[OFR2] BiSnAu (P3m1, no. 156): ΔE_f = -0.05 eV per atom
[AM05] CaIn2Sb (P4/mmm) (remark: doubtful: it includes the strain energy of another functional's geometry): ΔE_f = -0.43 eV per atom
[MACE-MPA-0 (machine-learned potential)] Ni2Pd3CoFe2 (R3m, no. 160): ΔE_f = 0.06 eV per atom
[rev-vdW-DF2] Mo2ZrSe8 (P-3m1, no. 164): ΔE_f = -0.23 eV per atom
[DFT (PBEsol)] Pt5Co3 (Pmm2, no. 25): ΔE_f = 0.02 eV per atom
[DFT (PBEsol)] GaAl3Au2Ti2 (Fmmm, no. 69): ΔE_f = -0.53 eV per atom
[DFT (r2SCAN)] Mn5Pt6Co (Cmmm, no. 65) (remark: doubtful: it includes the strain energy of another functional's geometry): ΔE_f = -0.55 eV per atom
[DFT-LDA] zirconium germanate (ZrGeO4) (Cmmm, no. 65): ΔE_f = -2.84 eV per atom
[AM05] B5P2AsSb2 (P1), P1 order with 44% unlike pairs (remark: doubtful: it includes the strain energy of another functional's geometry): ΔE_f = 0.03 eV per atom
[DFT (PBEsol)] V2GaAlO8 (P-1, no. 2): ΔE_f = -2.41 eV per atom
[r2SCAN+rVV10] HfTa2SiC4 (P3m1, no. 156) (remark: doubtful: it includes the strain energy of another functional's geometry): ΔE_f = -0.16 eV per atom
[hybrid DFT (HSE06)] Bi2Zn2RbCs (P4mm, no. 99) (remark: doubtful: it includes the strain energy of another functional's geometry): ΔE_f = -0.31 eV per atom
[DFT (r2SCAN)] Cu5RhPt4 (C2/m, no. 12): ΔE_f = -0.11 eV per atom
[rev-vdW-DF2] PtVTiTe6 (Cm, no. 8): ΔE_f = -0.43 eV per atom
[DFT (PBEsol)] Sn2PbTe3 (P-3m1, no. 164): ΔE_f = -0.32 eV per atom
[PET-OMat-S (machine-learned potential)] ZnTi4SiC2 (P-6m2, no. 187): ΔE_f = -0.71 eV per atom
[hybrid DFT (HSE06)] Ag2B2SSe3 (P1, no. 1), P1 site ordering, fraction of unlike pairs = 42%: ΔE_f = -0.20 eV per atom
[hybrid DFT (HSE06)] Ga4PAsBiSb (Pm, no. 6) (remark: doubtful: it includes the strain energy of another functional's geometry): ΔE_f = -0.24 eV per atom
[SevenNet-0 (machine-learned potential)] BaAs2O6 (C2/c): ΔE_f = -1.77 eV per atom
[DFT (r2SCAN)] B4P3Bi (I-42m, no. 121): ΔE_f = -0.06 eV per atom
[r2SCAN+D3(BJ)] HfClI3 (P63mc, no. 186): ΔE_f = -1.45 eV per atom
[SG4] VTa3C3Si (R3m) (remark: doubtful: it includes the strain energy of another functional's geometry): ΔE_f = -0.53 eV per atom
[DFT (PBEsol)] NiTiGe (P-6m2, no. 187): ΔE_f = -0.66 eV per atom
[hybrid DFT (HSE06)] AlFeMnW (F-43m, no. 216) (remark: doubtful: it includes the strain energy of another functional's geometry): ΔE_f = 0.36 eV per atom